compound  symmetry  theory  result
FeNb  Pm3̄m, cubic  r²SCAN  magnetic moment at the Nb site -0.43 μB; magnetic moment at the Fe site 1.85 μB
Br₈CaLi₂Np  P1̄, triclinic  r2SCAN+rVV10  magnetic moment at the Np site 2.96 μB
La2MnSi  Amm2  r²SCAN  magnetic moment at the Mn site 3.87 μB
CoCr₈Cu₃Se₁₆  P4̄m2, tetragonal  r²SCAN  magnetic moment at the Co site -2.29 μB
η-carbide CMo₃Ni₃  -  r²SCAN  magnetic moment at the Mo site 0.04 μB
AlCuTi  Cmcm, orthorhombic  r²SCAN  magnetic moment at the Ti site 0.23 μB
Ce3AlCrS7  P63  r²SCAN  magnetic moment at the Ce site 1.04 μB; magnetic moment at the Cr site 3.35 μB
Be₂EuP₂  P3̄m1, trigonal  r²SCAN  magnetic moment at the Eu site 6.75 μB
Cr₈CuMn₃Se₁₆  R3m, rhombohedral  r²SCAN  magnetic moment at the Cu site -0.16 μB
LaCo2Si  Cmcm  r²SCAN  magnetic moment at the La site -0.11 μB
CeMg2Ni9  R-3m  r²SCAN  magnetic moment at the Ce site -0.40 μB
K2MnVF6  Fm-3m  r2SCAN+U  magnetic moment at the Mn site 4.23 μB; magnetic moment at the V site -2.24 μB
MnAl(HPO₄)₂(OH)·6H₂O  P1̄, triclinic  r2SCAN+U+rVV10  magnetic moment at the Mn site 4.25 μB
B₂CoV₂  P4/mbm, tetragonal  r²SCAN  magnetic moment at the V site 0.47 μB; magnetic moment at the Co site 1.42 μB; magnetic moment at the B site -0.04 μB
C16H20CoN14S2  P-1  r2SCAN+rVV10  magnetic moment at the Co site 2.55 μB
Ge₁₃Ir₄Yb₃  Pm3̄n, cubic  r²SCAN  magnetic moment at the Yb site 0.13 μB